Simulation summary

| crystal | space group | case | theory | result |
|---|---|---|---|---|
| intermetallic Ca5PdAu4 | - | thin (110)-oriented layer, about 8 Å thick, with Li for the outermost Au | r2SCAN meta-GGA | mean density of states in a window of roughly ±0.2 eV centred on EF 0.744 states/eV per atom |
| tetragonal intermetallic Ta2MoPd | P4/mmm | - | HSE06 hybrid DFT | mean density of states in a window of roughly ±0.2 eV centred on EF 0.685 states/eV per atom; mean Fermi speed 4.880 10⁵ m/s |
| MgSnP | P4/nmm | - | DFT-LDA | mean density of states in a window of roughly ±0.2 eV centred on EF 0.246 states/eV per atom |
| RuPdGa2 | - | (110) film, about 9 Å thick, with In for the outermost Ga | r2SCAN meta-GGA | mean density of states in a window of roughly ±0.2 eV centred on EF 0.509 states/eV per atom |
| hexagonal intermetallic TiCu2Al(10-10) surface | P63/mmc | 10.6 Å film | DFT-LDA | mean density of states in a window of roughly ±0.2 eV centred on EF 0.621 states/eV per atom |
| LiCu2Si | Fm-3m | (110) surface, 6.0 Å film | r2SCAN meta-GGA | mean density of states in a window of roughly ±0.2 eV centred on EF 0.401 states/eV per atom |
| orthorhombic Ni3P (nickel phosphide) | Cmcm | (001) slab, 16.4 Å film | DFT-LDA | mean density of states in a window of roughly ±0.2 eV centred on EF 0.560 states/eV per atom |
| CaPdAgSi2 (calcium palladium silver silicide) | - | thin (100)-oriented layer, about 10 Å thick, with Cd for the outermost Ag | r2SCAN meta-GGA | mean density of states in a window of roughly ±0.2 eV centred on EF 0.413 states/eV per atom |
| intermetallic YIr4Ga6 | - | thin (001)-oriented layer, about 9 Å thick (on the ordered crystal's own axes), with Cd for the outermost Ga | DFT (PBEsol) | mean density of states in a window of roughly ±0.2 eV centred on EF 0.647 states/eV per atom |
| CuHfP2 | P4/nmm | (100) surface, 10.6 Å film | WC | mean density of states in a window of roughly ±0.2 eV centred on EF 0.345 states/eV per atom |
| BaIrAs2 | Cmcm | (001) surface, 9.0 Å film | HSEsol | mean density of states in a window of roughly ±0.2 eV centred on EF 0.445 states/eV per atom |
| ScPdGa | P-6m2 | (11-20) surface, 10.9 Å film | HSE06 hybrid DFT | mean density of states in a window of roughly ±0.2 eV centred on EF 0.456 states/eV per atom |